Computed values

- Na2Ti4Nb4VN11 in R-3m: LDA density 6.16 g/cm³, energy above competing phases 26 meV/atom, states at Fermi level 0.19 per eV per atom
- Sc2Ni12Ge7 in P-6: r2SCAN density 7.93 g/cm³, energy above competing phases -8 meV/atom, cohesive energy 4.79 eV/atom, states at Fermi level 0.38 per eV per atom
- FeAl3Si2 in Pbcn: r2SCAN density 3.76 g/cm³, energy above competing phases 16 meV/atom, cohesive energy 4.28 eV/atom, states at Fermi level 0.29 per eV per atom
- Ti2CCl2 in R-3m: r2SCAN+rVV10 density 3.84 g/cm³, energy above competing phases -101 meV/atom, cohesive energy 5.70 eV/atom, states at Fermi level 0.31 per eV per atom